First-principles data

[VASP (PBEsol with hybrid band edges)] GaAs grown at 1000 °C (anion share 0.7) with Be at a doping level of 10^18.4 cm⁻³ (remark: in holes, at the solubility limit): log₁₀ of the upper limit on doping in cm⁻³ = 20.36
[VASP (PBEsol with hybrid band edges)] SnSe, doped with 10^20.03 cm⁻³ Na, grown at 500 °C with anion share 1 (remark: in holes, at the solubility limit): log₁₀ of the upper limit on doping in cm⁻³ = 20.05
[our DFT code (r2SCAN)] WS2 grown at 900 °C (anion share 0.75) with Nb at a doping level of 10^20.38 cm⁻³ (remark: in holes, at the solubility limit): log₁₀ of the upper limit on doping in cm⁻³ = 20.71
[our DFT code (r2SCAN)] solid solution of 35 mol% GaAs in GaP, Cd-doped at a level of 10^16 cm⁻³, after growth at 850 °C with anion share 0.45 (remark: in holes, at the solubility limit): log₁₀ of the upper limit on doping in cm⁻³ = 19.12
[VASP (PBEsol with hybrid band edges)] GaSb doped to 10^19.75 cm⁻³ with beryllium, grown at 700 °C in 10^−0.5 bar of hydrogen with the anion chemical potential a fraction 0.95 of the way from the anion-poor to the anion-rich limit, and subsequently annealed at 550 °C (remark: in holes, at the solubility limit): log₁₀ of the upper limit on doping in cm⁻³ = 20.11
[VASP (PBEsol with hybrid band edges)] GaSb grown at 700 °C (anion share 0.8) with Zn at a doping level of 10^20.25 cm⁻³ (remark: in holes, at the solubility limit): log₁₀ of the upper limit on doping in cm⁻³ = 20.43
[our DFT code (r2SCAN)] 4H-SiC, doped with 10^20.1 cm⁻³ Al and 10^19.6 cm⁻³ Sn, grown at 2200 °C with anion share 1 (remark: in holes, at the solubility limit): log₁₀ of the upper limit on doping in cm⁻³ = 20.65
[HSE (33% exact exchange) defect energies in mass action] CdTe grown at 420 °C (anion share 0.2) with As at a doping level of 10^17.4 cm⁻³ (remark: in holes, at the solubility limit): log₁₀ of the upper limit on doping in cm⁻³ = 17.02
[VASP (PBEsol with hybrid band edges)] GaSb grown at 700 °C (anion share 0.5) with Si at a doping level of 10^16.5 cm⁻³ (remark: in holes, at the solubility limit): log₁₀ of the upper limit on doping in cm⁻³ = 19.70
[our DFT code (r2SCAN)] Si with 10% Ge, doped with 10^19.25 cm⁻³ B, grown at 800 °C (remark: in holes, at the solubility limit): log₁₀ of the upper limit on doping in cm⁻³ = 19.32
[VASP (PBEsol with hybrid band edges)] SnS grown at 300 °C (anion share 1) with Tl at a doping level of 10^20.4 cm⁻³ (remark: in holes, at the solubility limit): log₁₀ of the upper limit on doping in cm⁻³ = 19.97
[HSE (33% exact exchange) defect and phase energies in mass action] GaAs grown at 850 °C (anion share 0) with Zn at a doping level of 10^18.5 cm⁻³ (remark: in holes, at the solubility limit): log₁₀ of the upper limit on doping in cm⁻³ = 19.19
[VASP (PBEsol)] ZnTe, doped with 10^15.8 cm⁻³ As, grown at 700 °C with anion share 0.3 (remark: in holes, at the solubility limit): log₁₀ of the upper limit on doping in cm⁻³ = 20.08
[VASP (PBEsol with hybrid band edges)] GaAs doped with carbon to 10^18.5 atoms/cm³ and grown at a temperature of 725 °C (anion share 0) (remark: in holes, at the solubility limit): log₁₀ of the upper limit on doping in cm⁻³ = 16.09
[HSE (25% exact exchange in Si, 33% in Ge) defect energies with mass action] Ge grown at 650 °C and doped with Ga to 10^20.2 cm⁻³ (remark: in holes, at the solubility limit): log₁₀ of the upper limit on doping in cm⁻³ = 20.51
[VASP (PBEsol with hybrid band edges)] BAs grown at 880 °C (anion share 1) with Be at a doping level of 10^19 cm⁻³ (remark: in holes, at the solubility limit): log₁₀ of the upper limit on doping in cm⁻³ = 19.17